First-principles data

Q: What does ωB97M-V/C-PCM//B3LYP-D4 give for the aqueous cleavage of the Si-Si bond of SiH2(OH)-SiH2PH2 (a cluster model of phosphorus-doped silicon) by water (3 further explicit waters, in pure water, direct path with no adduct) (remark: this method missed its lab check)?
A: The Gibbs free energy of association of the separated reactants into the reactant complex at 25 °C is 15.2 kJ/mol, the ΔG‡ relative to separated reactants at 25 °C (TS1: Si–O forming, Si–Si breaking, H transfer) is 112.0 kJ/mol, the relative Gibbs energy ΔG of the intermediate (bond cleaved, incoming group bound to the central atom, 25 °C, separated reactants as zero) is 85.1 kJ/mol, the free energy of the hydrogen-transfer transition state TS2 with respect to the isolated reactants at 25 °C is 87.3 kJ/mol and the ΔG_PC relative to isolated reactants (T = 25 °C) is -86.1 kJ/mol.

Q: What does r2SCAN+rVV10 give for the reaction O-H* + MoO2Cl2 → O-MoO2Cl* + HCl at a full inhibitor layer of 1,3-diisopropylimidazol-2-ylidene (bound by IiPr → IiPr*; 0.9 per nm²) on amorphous Al2O3 with 7.2 OH/nm² (1.11 nm² cell) (remark: one patch of a glass that a learned potential made; the slab has a lower form)?
A: The length of the reacting H–Cl bond in the transition-state structure is 1.53 Å, the length of the reacting Mo–O bond in the transition-state structure is 1.88 Å, the length of the reacting O–H bond in the transition-state structure is 1.24 Å and the length of the reacting Mo–Cl bond in the transition-state structure is 2.94 Å.

Task: estimate the transition-state theory on r2SCAN+rVV10 result for the reaction [C5H9O2]* + Hf(NMe2)4 → NMe2* + [C5H9O2]Hf(NMe2)3* (Hf(NMe2)4 = tetrakis(dimethylamido)hafnium) at a full inhibitor layer of pivalic acid (bound by tBuCOOH → C5H9O2* + ½ H2; 3.4 per nm²), less one molecule per cell, on Cu (111), bare (1.48 nm² cell, gas at 10 Pa) (remark: not checked against measurements; an unconfirmed saddle; with estimated vibrations).
Answer: lg(A/s⁻¹) for the forward reaction of the adsorbed reactant, T = 250 °C 13.1 and log10 of the rate constant from the adsorbed state in s⁻¹ at 250 °C -2.7

Q: What does harmonic transition-state theory on RPBE//rev-vdW-DF2 give for decomposition of adsorbed SiH2CH3 to adsorbed CH3 and adsorbed SiH2 on the Ru(0001) surface (remark: the barrier may be far too high, as the path may not begin at the reactant's lowest pose)?
A: The base-10 logarithm of the per-site reverse rate constant in s⁻¹ at 300 °C and unit coverages is 7.6.

Q: What does r2SCAN with a full core hole give for an O atom (neighbours Ga at 1.82 Å (which has 4 O), Zn at 1.99 Å (4 O), In at 2.06 Å (5 O)) in amorphous mixed oxide of indium, gallium and zinc in the atomic proportions 2:1:2 (defect-free, quenched sample 1, 1 eV broadening, energy scale calibrated to ZnO's measured peak) (remark: such values missed their lab check; a learned potential made the glass)?
A: The leading-edge position of the O K-edge XAS at σ_abs = 0.25 Mb is 531.97 eV, the center of gravity of the O K-edge absorption from 528 to 548 eV is 538.26 eV, the photon energy of the 1st of 2 absorption maxima at the oxygen K edge is 535.3 eV and the O K-edge photoabsorption peak location (no. 2 of 2) is 537.1 eV.

Q: What does transition-state theory on HSE06-D3(BJ)//r2SCAN+rVV10 with a ωB97M-V cluster correction give for the reaction SiHCl* → Si* + HCl(g) (elimination from an adsorbed fragment; the group's Cl leaves with one of its own H atoms) bridging the two atoms of one dimer (Ge and Ge) on otherwise H-covered Si(001)-2×1, with its top layer of Ge (2.36 nm² cell) (remark: not checked against measurements)?
A: The lg(k/s⁻¹) at 400 °C is -6.5, the lg(k/s⁻¹) at 600 °C is -1.8, the lg(k/s⁻¹) at 800 °C is 1.1 and the lg(k/s⁻¹) at 1000 °C is 3.1.

Q: What does r2SCAN+rVV10//rev-vdW-DF2 give for the reaction OH* → H* + O* on Si-terminated tetragonal MoSi2(112) precovered with 12.1 O per nm² (1.24 nm² cell) (remark: not checked against measurements; the surface itself rearranges; the layer rearranges into a higher form than its reference, and a lower one may exist; the layer has a lower arrangement that the search missed; may include a further rebuilding of the surface)?
A: The reaction energy relative to isolated adsorbed species, without coadsorbate interactions is 0.41 eV.

Q: What does optB88-vdW//r2SCAN+rVV10 give for the reaction Ge-H* + GeH4 → Ge-GeH3* + H2 on Ge(100)-(2×1), with one H on each dimer atom (1.28 nm² cell) (remark: not checked against measurements; other bonds change too)?
A: The ΔE, separated reactants → adsorbed products is -0.59 eV, the E(separated products) − E(separated reactants) is -0.54 eV and the product desorption energy is 0.05 eV.

Q: What does DFT (LDA) give for a (100)-oriented anatase TiO2/GeO2 superlattice (1 and 1 cation planes in turn, stress-free, space group P21/m, the ideal anatase cell's axes, single domain at 0 K and fixed strain) (remark: the same calculation in r2SCAN+rVV10 missed its lab check)?
A: The ⟨ε_s⟩ is 18.0, the static permittivity ε_⊥ perpendicular to the layers is 18.4, the a-axis static dielectric constant is 18.4, the b-axis static dielectric constant is 23.0 and the static dielectric tensor component ε_cc is 12.7.

Q: What does HSE06 ΔSCF on r2SCAN+rVV10 geometries give for a surface Cl atom (bonded to Si of the adsorbate; 3.6 Å above the adsorbate-free surface's top heavy atom) beside reacted Si2H6 (split into ClH3Si (with Cl from the slab, with no bond to the surface) and SiH3 (on Si)) on Si(100)-(2×1), with one Cl on each dimer atom (coverage 0.85 per nm²) (remark: its lab check passed, but had no case like this; other products may be lower)?
A: The Cl 2p3/2 XPS peak position on a binding-energy scale zeroed at the adsorbate-free surface's vacuum level and calibrated with one measured line is 205.17 eV.

Task: estimate the DFT-PBEsol result for Cu3Au-type Cu3Pt (r2SCAN structure).
Answer: ρ₀λ product (constant mean free path approximation) 8.74 ×10⁻¹⁶ Ω m²

Q: What does DFT-HSE06 give for an O vacancy near the interface of HfO2/SiO2 on Si(001) (1.3 Å into the amorphous SiO2 from interface 4, the lower (001) face of Si against SiO2, at a site bonded to 2 Si) (remark: one site in one model; this method missed its lab check)?
A: The Fermi-contact term A_iso for Si-29, atom of highest spin density, q = +1 is -398.7 MHz.

Q: What does rev-vdW-DF2 give for the reaction SiHBr2* → SiHBr* + Br* on Si-terminated C54-TiSi2(111) (remark: the saddle has no imaginary mode on a rigid slab)?
A: The Si-Br bond length in the transition state (breaking bond) is 3.65 Å, the net QTAIM charge on the adsorbate in the transition state is -0.74 e and the ZPE correction to the forward barrier is -0.02 eV.

Task: estimate the DFT (LDA) result for wurtzite AlN with 16.7% Mg and 16.7% Zr on the cation sublattice ((0001) film at -3% biaxial strain, one quasi-random Al32Mg8Zr8N48 cell) (remark: not checked against measurements).
Answer: static dielectric constant in the c-plane, strain-clamped 9.84 and ε_∥(0) for E ∥ c at fixed strain 12.26

Task: estimate the HSE06 on r2SCAN+rVV10 geometries result for layered hexagonal phase of Al0.75Sc0.25N with an yttrium cation fraction of 16.7%, constrained to stay flat (clamped to the wurtzite phase's (0001) plane at -3% biaxial strain, one quasi-random Al28Sc12Y8N48 cell) (remark: not checked against measurements).
Answer: valence band maximum relative to that of the wurtzite film, aligned at the anions 1.02 eV and energy of the lowest unoccupied state measured from the wurtzite film's, with the anions as the common reference -0.82 eV

Task: estimate the r2SCAN+rVV10 result for a surface Rh atom (bonded to 9 Rh, and to Ti of the adsorbate; level with the adsorbate-free surface's top heavy atom) beside intact adsorbed TiF4 on bare (111)-oriented rhodium surface (coverage 1.01 per nm²).
Answer: minimum bond distance r_min(Rh–Rh) 2.64 Å, longest Rh–Rh bond length 2.79 Å and Rh–Ti bond length to the adsorbate 2.40 Å